Calculated properties

According to ωB97M-V/SMD//B3LYP-D4, the aqueous cleavage of the Si-O bond of SiF3-OSi(OH)F2 (a cluster model of SiO2) by HF (3 further explicit waters, etchant at 1 mol/L, associative path) (remark: this method missed its lab check; the change with temperature is unreliable) has an effective activation Gibbs energy at 80 °C (maximum rise above the lowest preceding minimum, reactants included) of 31.5 kJ/mol and a log10 of the per-bond transition state theory rate in s⁻¹ at 80 °C in 1 M etchant of 8.2.
According to ωB97M-V//ωB97X-D3(BJ), the gas-phase dissociative electron attachment e⁻ + ZrCl3(O2CH) → ZrCl3⁻ + O2CH (remark: not checked against measurements; a ground state's spin is unsure) has a thermochemical reaction threshold ΔE(0 K) of 3.87 eV.
At the DFT-r2SCAN level, a C–B defect pair (C_O–B_Si) in quartz (SiO₂) in P3₂21 (charge 0, C1 symmetry, local vibrational mode: the highest of 3, mainly a stretch of O-B) shows a fraction of the mode's kinetic energy localized on the defect's B atom of 0.52, a modal KE fraction (O neighbour, 1.35 Å from defect B) of 0.34, a fraction of the mode's kinetic energy localized on the defect's C atom of 0.03 and a vibration angle of the defect's B atom with respect to the c-axis of 75 °.
According to r²SCAN+rVV10, Pd/W(110) (single adatom) (remark: this method missed its lab check on barriers) has a lowest hopping diffusion barrier of 0.514 eV.
According to HSE06 on r²SCAN geometries, an In atom (bonded to 6 O at 2.04 to 2.60 Å) in amorphous In-Ga-Zn-O (In:Ga:Zn = 3:1:2) (defect-free quenched configuration #3) (remark: such values missed their lab check, which had only other elements; a learned potential made the glass) has a ¹¹⁵In quadrupole coupling C_Q (eQV_zz/h) of 245 MHz.
At the DFT-r2SCAN level, an O atom (neighbours Zn at 1.97 Å (which has 4 O), Zn at 2.03 Å (4 O), In at 2.14 Å (5 O), In at 2.19 Å (5 O)) in amorphous In-Ga-Zn-O (In:Ga:Zn = 5:1:3) (defect-free quenched configuration #3) (remark: not checked against measurements; a learned potential made the glass) shows an initial-state O 1s core-level binding energy shift relative to the O average in the defect-free film of 0.18 eV.
According to CCSD(T)//ωB97X-D3(BJ), cleavage of the AlF(NH₂)–NH₂ bond in gas-phase AlF(NH₂)₂ (remark: not checked against measurements) has a bond dissociation energy D_0 of 4.61 eV.
At the HSE06-D3(BJ)//r²SCAN+rVV10 level, HfCl4 adsorbed on a full inhibitor layer of ethanol (bound by EtOH + OH* → C2H5O* + H2O; 5.9 per nm²) on non-crystalline HfO₂ with 6.7 surface OH groups per square nanometer (lateral cell area: 1.19 nm²) (remark: not checked against measurements; one patch of a glass that a learned potential made) shows a molecular E_ads, negative for exothermic adsorption of -0.75 eV.